Computed values

r2SCAN run on alpha-tin(II) oxide, hydrogen interstitial defect complexed with substitutional potassium on the tin site (H(i)–K(Sn)), charge 0, C1 but nearly Cs symmetry, local vibrational mode: the highest of 3, mainly a stretch of O-H (remark: the structure may be metastable in r2SCAN) finished: isotope shift of the harmonic wavenumber (D in place of the defect's H) = -919.0 cm-1, harmonic H/D wavenumber ratio (D in place of the defect's H) = 1.372, isotope shift of the harmonic wavenumber (¹⁸O in place of ¹⁶O at an O 0.98 Å from the defect's H) = -11.5 cm-1
RPBE//rev-vdW-DF2 run on transfer of H from Ti(N(CH3)2)2(NH3)Cl2* to the surface, giving Ti(N(CH3)2)2(NH2)Cl2* and H*, on N/Ti-terminated TiN(100) finished: activation barrier from the adsorbed reactant = 1.42 eV
r2SCAN run on an extra W atom in amorphous GeS2, charge 0, mean over cells' lowest sites (remark: this method missed its lab check; a learned potential made the glass; the guest binds to a flaw of the glass in some cells) finished: distance from W to its nearest atom = 2.17 Å
r²SCAN+rVV10 run on β-phase Si3N4(0001) at coverages of 6.0 NH2 nm⁻² and 6.0 NH nm⁻², reaction N-AlEt2* + NH3 + NH3 → N-AlEt(NH2)* + C2H6 + NH3 (co-reactant's ligand exchange; following N-H* + AlEt3 → N-AlEt2* + C2H6; the grafted Al is bonded to one N and two NH2 of the surface), calculated in a cell of 1.50 square nanometers finished: length of the new Al-N bond in the product = 1.77 Å
HISS run on Ga vacancy near the interface of coherently strained Al0.5Ga0.5N on GaN(0001), 1.0-Å depth in GaN relative to interface 1, (0001) (Ga-polar) GaN face adjoining Al0.5Ga0.5N, bonded to 4 N atoms (remark: one site in one model; the defect moves or rebonds away from this site; a broken-symmetry spin state; the same calculation in HSE06 missed its lab check) finished: effective correlation energy U (charge +1) = 0.98 eV
rev-vdW-DF2 run on adsorbate-free Ni(111) surface, ordered monolayer of the alcohol C4H10O (R-OH → RO* + ½ H2, R = butyl), 4.81 molecules/nm², 1 per cell (remark: this kind of calculation missed its lab check) finished: monolayer thickness (from the uncoated surface's top atom to the molecules', not counting H) = 5.5 Å
r2SCAN run on monoclinic ZrO2 in P21/c, Ga on Zr's site next to Ge on Zr's site, charge -1 (remark: such values missed their lab check) finished: initial-state O 1s binding-energy shift from the perfect crystal (one atom 1.2 Å from the defect's centre) = -0.18 eV, initial-state O 1s binding-energy shift from the perfect crystal (one atom 2.1 Å from the defect's centre, the lower in value of 2 sorts there) = -0.22 eV, initial-state O 1s binding-energy shift from the perfect crystal (one atom 2.1 Å from the defect's centre, the higher in value of 2 sorts there) = 0.06 eV, initial-state O 1s binding-energy shift from the perfect crystal (one atom 2.4 Å from the defect's centre) = -0.31 eV, initial-state O 1s binding-energy shift from the perfect crystal (one atom 2.7 Å from the defect's centre) = -0.25 eV, initial-state O 1s binding-energy shift from the perfect crystal (mean over 2 atoms 2.9 Å from the defect's centre) = -0.25 eV
rev-vdW-DF2 on r²SCAN+rVV10 geometries run on non-crystalline TeO2, reaction Te-O + HF → Te-F + H-O of one molecule with one Te-O bond, attack at the Te of one TeO4 unit, 1.99 Å bond taken as typical, leaving O shared by 2 Te with a bridging angle of 126° (remark: the same calculation in r2SCAN+rVV10 missed its lab check on reaction energies; a learned potential made the glass; other bonds change too; the molecule splits at another bond first; the attacked bond doesn't fully break) finished: reaction energy (from the free gas and the empty glass, negative if favourable) = 0.48 eV
HSE06 on r²SCAN geometries run on gallium zinc oxide (amorphous, 1 Ga per 1 Zn), H atom (of a hydroxyl; nearest O at 0.961 and 2.33 Å; its O has Ga at 1.87 Å (which has 4 O), Zn at 2.10 Å (4 O)) at interstitial H (charge -1; as a hydroxyl; nearest metals Ga at 2.4 Å, Ga at 2.6 Å, Zn at 2.7 Å, Ga at 2.8 Å and Ga at 2.8 Å) (remark: such values missed their lab check, which had only other elements; a learned potential made the glass; metals trap two of the electrons) finished: quadrupole coupling C_Q of ²H = 0.315 MHz, field-gradient asymmetry η = 0.03
r²SCAN+rVV10 run on bare Co(0001) slab, C atom (bonded to H and 2 C, and to Co of the surface; C-C 1.43 to 1.44 Å, C-surface Co 2.02 Å; one of 2 alike) of intact adsorbed PhSH, adsorbed at a surface density of 1.19 × 10¹⁴ per cm² (remark: at best metastable, as a reacted form is lower) finished: bond length C-H = 1.08 Å, height above the adsorbate-free surface's top heavy atom = 2.1 Å
ωB97M-V/SMD//B3LYP-D4 run on aqueous cleavage of the Si-O bond of SiH(SiH3)2-OH (a cluster model of silicon) by OH⁻, 3 additional explicit H₂O, etchant at 1 mol L⁻¹, associative reaction path (remark: this method missed its lab check) finished: Gibbs energy of the reactant complex relative to the separated reactants (25 °C) = -13.7 kJ/mol, Gibbs energy of the first transition state relative to the separated reactants (Si-O forms, 25 °C) = 34.7 kJ/mol, Gibbs energy of the intermediate relative to the separated reactants (adduct, 25 °C) = 12.3 kJ/mol, Gibbs energy of the second transition state relative to the separated reactants (Si-O breaks and H transfer, 25 °C) = 34.5 kJ/mol, Gibbs energy of the product complex relative to the separated reactants (25 °C) = -14.1 kJ/mol
PBEsol on HSE06 geometries run on ordered Hf0.5Zr0.5O2 in Pc, no. 7, substitutional tungsten on the hafnium site complexed with substitutional aluminum on the hafnium site (WHf–AlHf), polar orthorhombic phase, Hf and Zr in alternate (001) planes, charge -1, spin 1, about C1 symmetry, nucleus: W with 7 O at 1.98 to 2.31 Å, part of the defect and with the most spin finished: net spin on the atom (in its Voronoi cell) = 1.367 electrons